Crystal & Case & Theory & Remark & ⁶⁹Ga quadrupole coupling constant [MHz] & Quadrupolar asymmetry parameter η$_Q$ & net unpaired spin inside the atomic Voronoi polyhedron [electrons] & s contribution to the site's PAW-sphere spin magnetisation [electrons] & Atomic p spin population ρ$_p$ (PAW sphere) [electrons] & Atomic d spin population ρ$_d$ (PAW sphere) [electrons] \\
\hline
GaN & F$_{\mathrm{i}}$–Al$_{\mathrm{Ga}}$, charge 0, spin 1/2, about Cs symmetry, nucleus: Ga with 4 N at 1.88 to 1.95 Å, 1.88 Å from the atom with the most spin & DFT-HSE06 & this charge is never the stable one & 18.8 & 0.59 & -0.005 & -0.006 & -0.012 & 0.010 \\